rhombohedral double perovskite TaBiBa₂O₆, +1.6% biaxial strain parallel to (0001) / GGA-PBE / electron effective mass 0.51 m_e
In₂AuPd₂Ag (space group P3m1, trigonal) / LDA / computed band gap 0.00 eV
YZn5 (space group P6/mmm) / GGA-PBEsol / density of states within about 0.2 eV of the Fermi level 0.317 states/eV per atom / melting point 1079 K
AuNi₃ (space group R3̄m, rhombohedral) / r²SCAN / magnetic moment 0.53 μB/atom [experiment: Ni0.75Au0.25 (alloy, Fm-3m): saturation moment per atom 0.32 μB (quenched solid solution, from saturation magnetisation extrapolated to 0 K)]
HfGe₂NbO₈ (space group Pmm2, orthorhombic) / GGA-PBE (remark: doubtful: it includes the strain energy of another functional's geometry) / formation energy -2.09 eV/atom
rock salt CaTe (space group Fm3̄m, cubic), external pressure of 0.5 GPa / r²SCAN+D4 / electron effective mass 0.35 m_e
vacancy-ordered double perovskite Cs2SnCl6 (space group Fm-3m), +2.4% uniaxial strain along [001] / GGA-PBEsol (remark: doubtful) / hole mass (harmonic mean over directions) 1.646 m_e
Ta₆O₁₃ (space group C2/m, monoclinic), +2.4% biaxial strain parallel to (001) / SevenNet-0 (machine-learned potential) / energy relative to the unstrained cell 10.64 meV/atom / mean in-plane stress, positive in tension 6.022 GPa
BiSbSTe₂, 2D sheet, ε_biax = +3% in plane / HSE06@PBE / computed band gap 0.98 eV
ScGeSbTe₄ (space group Cmme, orthorhombic) / GGA-PBE / lattice constant a 8.482 Å / lattice constant b 11.85 Å / lattice constant c 8.610 Å / density 5.753 g/cm³ / mean distance to the nearest neighbour 2.974 Å
Zn₃Ni₄La₂Ge₃ (space group P6/mmm, hexagonal), +2.4% biaxial strain parallel to (0001) / r²SCAN / density of states within about 0.4 eV of the Fermi level 0.550 states/eV per atom
VTiTa₂C₄ (space group C2/m, monoclinic), -1.2% uniaxial deformation along [010] / PET-OMAD-S (machine-learned potential) / volume 10.1 Å³/atom
Ni₃Co₃Mn₂ (space group Pmm2, orthorhombic), shear strain of +4.5% between the [100] and [001] directions / GGA-PBEsol / mean distance to the nearest neighbour 2.399 Å / shortest distance from Ni to its first shell of neighbours 2.409 Å / longest distance from Ni to its first shell of neighbours 2.513 Å
Fe2CoPt5Ni2 (space group P4mm), +1% biaxial strain in the (100) plane, other dimensions held / EAM (force field) / energy relative to the unstrained cell 3.676 meV/atom / mean in-plane stress, positive in tension 4.538 GPa
Ta₂SrNaO₆ (space group Cmmm, orthorhombic), +1% biaxial strain parallel to (001) / LAK / volume 13.1 Å³/atom
SnGe₂Si₃N₈ (space group Pm, monoclinic) / PET-OMAD-S (machine-learned potential) / volume 12.0 Å³/atom
ZrSnS4 (space group P-4m2) / GGA-PBEsol (remark: doubtful) / density of states within about 0.2 eV of the Fermi level 0.111 states/eV per atom
MnSrBaO₄ (space group Pna2₁, orthorhombic) / PBE+U / magnetic moment 0.43 μB/atom
TiSi (space group Cmmm, orthorhombic), +3% biaxial strain parallel to (100) / GGA-PBEsol / volume 14.5 Å³/atom
Zn₂MgS₂Se (space group Imm2, orthorhombic) / GGA-PBEsol / electron effective mass 0.17 m_e
Zr₂LaNaO₆ (space group I4̄2m, tetragonal) / GGA-PBEsol / computed smallest direct gap 3.775 eV
Mo₂NbZr₃N₆ (space group Cm, monoclinic), +1% biaxial strain parallel to (010) / LDA / density of states within about 0.4 eV of the Fermi level 0.286 states/eV per atom
Ta5TiC6 (space group C2/m), +1.2% biaxial strain in the (001) plane / GGA-PBEsol / density of states within about 0.4 eV of the Fermi level 0.313 states/eV per atom / energy relative to the unstrained cell 6.274 meV/atom / mean in-plane stress, positive in tension 7.606 GPa
NbTaP₂ (space group Imm2, orthorhombic), -0.5% uniaxial deformation along [010] / GGA-PBE / volume 15.9 Å³/atom